DFT results

At the r2SCAN level, the (3 1 0) face of Pb4ZrTi3O12 (space group I4mm, tetragonal) (outermost layer a half-occupied layer of O, subsurface Pb, from the bulk band edges) shows an electron affinity (EA) of 3.06 eV.
At the r²SCAN+rVV10 level, the (001) surface of ZnInAlTe3Se (space group P1) (ending in half a plane of In over Te, from the bulk band edges) shows an electron affinity (EA) of 3.49 eV.
At the HSE06 level, the (1 0 0) face of double perovskite Ba2MgMoO6 (outermost layer MgMoO4, subsurface O, from the bulk band edges) shows an electron affinity (EA) of 3.85 eV.
According to HSE06, the (1 0 1) face of SrAgTeF (space group P4/nmm, tetragonal) (outermost layer Sr, subsurface AgF, from the bulk band edges) has an electron affinity (EA) of 1.45 eV.
At the r2SCAN level, the (0 1 0) face of olivine-type CaYGaO4 (outermost layer a half-occupied layer of Ca, subsurface O, from the bulk band edges) shows an electron affinity (EA) of 1.55 eV.
At the r2SCAN level, the (11-20) face of ternary skutterudite Rh2Ge3Se3 (space group R-3, rhombohedral) (outermost layer a half-occupied layer of Rh4Ge2Se2, subsurface Ge2Se2, from the bulk band edges) shows an electron affinity (EA) of 3.96 eV.
At the HSE06 level, the (210) surface of Ba2MgSeO6 (space group Fm-3m) (ending in half a plane of Ba2O2 over O, from the bulk band edges) shows an electron affinity (EA) of 2.96 eV.
According to HSE06, the (0 0 1) face of C12H12Br3N2Sb (space group P-1, triclinic) (outermost layer Br, subsurface HBr, from the bulk band edges) has an electron affinity (EA) of 2.81 eV.